{"formula": "interstitial O near the interface of amorphous HfO2 on amorphous In2O3", "case": "2.9 Å into the amorphous In2O3 from interface 2, bonded to 1 Hf + 2 In at charge +1, bonded to 4 In at charge -2", "xc": "HSE06 hybrid DFT", "remark": "one site in one model; the glass itself may hold the carrier; the defect moves or rebonds away from this site; a charge may be bound only by the small cell; this method missed its lab check; includes rebonding", "energy of the vertical +1 → 0 charge transition level measured from the valence band edge of amorphous In2O3 [eV]": 2.60, "relaxation energy after the vertical transition from charge +1 to 0 [eV]": 1.52, "energy of the vertical 0 → +1 charge transition level measured from the valence band edge of amorphous In2O3 [eV]": 0.18, "relaxation energy after the vertical transition from charge 0 to +1 [eV]": 0.90, "ΔQ (+1/0) [amu^½ Å]": 4.4}